1. vapor-phase conversion of Co(acac)2 and AlH₃ into CoH(acac) and AlH₂(acac) via exchange of ligands, acac: acetylacetonate: PBE0-D3(BJ) on a saddle from the learned potential OrbMol-v2 (remark: not checked against measurements; DFT didn't confirm this saddle) transition-state electronic energy relative to the separated reactants (quartet path, step 1 of 2) -93.9 kJ/mol
2. gas-phase oxidative addition MoCp2 + H2 → MoH2Cp2: PW6B95-D3(BJ) on a saddle from the learned potential OrbMol-v2 (remark: not checked against measurements; DFT didn't confirm this saddle) saddle-point electronic energy on the singlet PES relative to the reactant asymptote 28.6 kJ mol⁻¹
3. ligand redistribution MoO₂I₂(g) + BH₃(g) → MoH(O)₂I(g) + BH₂I(g): PBE0-D3(BJ) on a saddle from the learned potential OrbMol-v2 (remark: not checked against measurements; DFT didn't confirm this saddle) ΔE_el(separated reactants → TS) for step 2 of 2 on the singlet potential energy surface -33.2 kJ mol⁻¹
4. gas-phase oxidative addition IrCp(CO) + CH4 → IrH(CH3)Cp(CO): PBE0-D3(BJ) on a saddle from the learned potential OrbMol-v2 (remark: not checked against measurements; DFT didn't confirm this saddle; strong spin-orbit coupling is left out) ΔE_el(separated reactants → TS) for step 2 of 2 on the singlet potential energy surface -66.3 kJ mol⁻¹
5. vapor-phase SiF₂ insertion into a bond of Al(CH₃)₂Cl producing Al(SiF₂CH₃)(CH₃)Cl: r²SCAN-D4 on a saddle from the learned potential OrbMol-v2 (remark: not checked against measurements; DFT didn't confirm this saddle) saddle-point electronic energy on the singlet PES relative to the reactant asymptote -47.9 kJ mol⁻¹
6. the gas-phase protolysis ScCp3 + HCl → ScCp2Cl + CpH: r²SCAN-D4 on a saddle from the learned potential OrbMol-v2 (remark: not checked against measurements; DFT didn't confirm this saddle) saddle-point electronic energy on the singlet PES relative to the reactant asymptote -2.5 kJ mol⁻¹
7. the gas-phase silylation IrCl(CO)3 + Si2H6 → Ir(SiH3)(CO)3 + SiH3Cl: ωB97M-V on a saddle from the learned potential OrbMol-v2 (remark: not checked against measurements; DFT didn't confirm this saddle) saddle-point electronic energy on the singlet PES relative to the reactant asymptote 39.3 kJ mol⁻¹
8. vapor-phase SiF₂ insertion into a bond of WO₂Cl₂ producing WO₂(SiClF₂)Cl: ωB97M-V on a saddle from the learned potential OrbMol-v2 (remark: not checked against measurements; DFT didn't confirm this saddle) saddle-point electronic energy on the singlet PES relative to the reactant asymptote -2.1 kJ mol⁻¹
9. the gas-phase ligand exchange Ru(Me-amd)2(CO)2 + AlH3 → RuH(Me-amd)(CO)2 + AlH2(Me-amd), Me-amd: N,N'-dimethylacetamidinate: PBE0-D3(BJ) on a saddle from the learned potential OrbMol-v2 (remark: not checked against measurements; DFT didn't confirm this saddle) ΔE_el(separated reactants → TS) for step 2 of 2 on the singlet potential energy surface -209.1 kJ mol⁻¹
10. vapor-phase conversion of Ru(C₆H₆) into RuH(C₆H₆)(SiH₃) via SiH₄ oxidative addition: r²SCAN-D4 on a saddle from the learned potential OrbMol-v2 (remark: not checked against measurements; DFT didn't confirm this saddle) saddle-point electronic energy on the singlet PES relative to the reactant asymptote 31.7 kJ mol⁻¹
11. gas-phase conversion of MoOF₄ to MoO(SiH₃)F₃ via silylation by Si₂H₆ with release of SiH₃F: ωB97M-V on a saddle from the learned potential OrbMol-v2 (remark: not checked against measurements; DFT didn't confirm this saddle) saddle-point electronic energy on the singlet PES relative to the reactant asymptote 133.9 kJ mol⁻¹
12. vapor-phase SiF₂ insertion into a bond of TiF₄ producing Ti(SiF₃)F₃: PBE0-D3(BJ) on a saddle from the learned potential OrbMol-v2 (remark: not checked against measurements; DFT didn't confirm this saddle) saddle-point electronic energy on the singlet PES relative to the reactant asymptote 1.4 kJ mol⁻¹
13. IrF₅ + CH₃F abstraction channel of the gas-phase IrF₆ + CH₃ reaction: r²SCAN-D4 on a saddle from the learned potential OrbMol-v2 (remark: not checked against measurements; DFT didn't confirm this saddle; strong spin-orbit coupling is left out) transition-state electronic energy relative to the separated reactants (triplet path) -43.8 kJ/mol
14. the gas-phase ligand exchange MoCl4 + Al(CH3)3 → Mo(CH3)Cl3 + Al(CH3)2Cl: r²SCAN-D4 on a saddle from the learned potential OrbMol-v2 (remark: not checked against measurements; DFT didn't confirm this saddle) transition-state electronic energy relative to the separated reactants (triplet path, step 2 of 2) -84.4 kJ/mol
15. gas-phase reaction HfI4 + SiH3OSiOSiH3 → Hf(SiI(OSiH3)2)I3, second reactant: a molecular model of a twofold Si, which is a silylene; surface modeled: silica: ωB97M-V on a saddle from the learned potential OrbMol-v2 (remark: not checked against measurements; DFT didn't confirm this saddle) saddle-point electronic energy on the singlet PES relative to the reactant asymptote -73.8 kJ mol⁻¹
16. the gas-phase silylation MoOCl4 + Si2H6 → MoO(SiH3)Cl3 + SiH3Cl: ωB97M-V on a saddle from the learned potential OrbMol-v2 (remark: not checked against measurements; DFT didn't confirm this saddle) saddle-point electronic energy on the singlet PES relative to the reactant asymptote 159.7 kJ mol⁻¹